Within r2SCAN on r2SCAN+rVV10 geometries, one Ne atom in hydrogenated amorphous SiC with 42 atomic percent hydrogen (simulated as Si40C44H60) (bottleneck of one cell, ring atoms: 11 Si and 11 C, center to nearest atom of unperturbed glass: 1.62 Å, shortest contact: 2.01 Å for Ne–H) (remark: not checked against measurements; the glass is a bond-switching model) is found to have an E_a for permeation (highest transition state on the easiest route through the glass vs. the free gas) of 0.96 eV and a migration energy E_m (deepest site to the peak of the lowest-barrier path across the glass) of 0.97 eV.

One Ne atom in compacted amorphous SiO2 (at one cell's limiting aperture, a ring window of 8 Si and 8 O atoms, centered 2 Å from the closest atom of the undeformed glass, nearest contact Ne–O 2.31 Å) was studied in r2SCAN on r2SCAN+rVV10 geometries (remark: not checked against measurements; the glass is a bond-switching model), where its E_a for permeation (highest transition state on the easiest route through the glass vs. the free gas) equals 0.60 eV and its migration energy E_m (deepest site to the peak of the lowest-barrier path across the glass) equals 0.67 eV.

One N2 molecule in amorphous SiN:H containing 20 at.% hydrogen (modeled as Si44N62H26) (one cell, at the bottleneck, ring composition Si6N6, d(center–nearest atom, pristine glass) = 1.07 Å, contact d_min = 2.14 Å (N···H)) was studied in r2SCAN+rVV10 (remark: not checked against measurements; the glass is a bond-switching model; for the intact gas, which may also react with the glass), where its E_a for permeation (highest transition state on the easiest route through the glass vs. the free gas) equals 3.63 eV, its migration energy E_m (deepest site to the peak of the lowest-barrier path across the glass) equals 3.99 eV and its ZPE correction to the permeation barrier equals 0.06 eV.

One HCl molecule in porous organosilicate glass (SiCOH) with a CH3:Si ratio of 2:3 (Si27C18O45H54 model) (at the bottleneck of one simulation cell, centered 3.06 Å from the nearest atom of the unperturbed glass, shortest guest–host contact H···H 2.10 Å) was studied in rev-vdW-DF2 on r2SCAN+rVV10 geometries (remark: not checked against measurements; the glass is a bond-switching model; a lower path may be missing; the top is approximate, as no saddle converged), where its E_a for permeation (highest transition state on the easiest route through the glass vs. the free gas) equals -0.23 eV and its migration energy E_m (deepest site to the peak of the lowest-barrier path across the glass) equals 0.22 eV.

Within r2SCAN+rVV10, one CO2 molecule in B/P co-doped amorphous silica (3 B and 2 P per 14 Si, Si28B6P4O75 supercell) (bottleneck ring of one model cell (5 Si, 3 B, 1 P, 9 O), center-to-nearest-atom distance 1.69 Å in the undisturbed glass, minimum contact distance 2.37 Å (C···O)) (remark: not checked against measurements; the glass is a bond-switching model) is found to have an E_a for permeation (highest transition state on the easiest route through the glass vs. the free gas) of 1.22 eV, a migration energy E_m (deepest site to the peak of the lowest-barrier path across the glass) of 1.70 eV and a ZPE correction to the permeation barrier of 0.05 eV.

Within rev-vdW-DF2 on r2SCAN+rVV10 geometries, one CO2 molecule in organosilicate glass (SiCOH) with 25% of its bridges as Si-CH2-Si (Si32C16O48H32 model) (bottleneck of a single cell, ring of 8 Si + 2 C + 6 O, center 1.58 Å from nearest unperturbed host atom, min. contact O–H 2.32 Å) (remark: not checked against measurements; the glass is a bond-switching model) is found to have an E_a for permeation (highest transition state on the easiest route through the glass vs. the free gas) of 0.57 eV and a migration energy E_m (deepest site to the peak of the lowest-barrier path across the glass) of 0.93 eV.

Within r2SCAN on r2SCAN+rVV10 geometries, one HF molecule in non-crystalline SiO2 with 1 mol of OH per 6 mol of Si (simulation cell Si36O75H6) (at one cell's limiting aperture, a ring window of 9 Si and 9 O atoms, centered 2.17 Å from the closest atom of the undeformed glass, nearest contact H–O 1.73 Å) (remark: not checked against measurements; the glass is a bond-switching model) is found to have an E_a for permeation (highest transition state on the easiest route through the glass vs. the free gas) of -0.01 eV and a migration energy E_m (deepest site to the peak of the lowest-barrier path across the glass) of 0.58 eV.

Within PBE0-D3(BJ) on r2SCAN+rVV10 geometries, one CO molecule in phosphosilicate glass with one P to eight Si (modelled as Si32P4O74) (at one cell's bottleneck, in a ring of 8 Si and 8 O atoms, centred 1.76 Å from the nearest atom of the undisturbed glass, closest contact C to O 2.41 Å) (remark: not checked against measurements; the glass is a bond-switching model) is found to have an E_a for permeation (highest transition state on the easiest route through the glass vs. the free gas) of 1.18 eV and a migration energy E_m (deepest site to the peak of the lowest-barrier path across the glass) of 1.47 eV.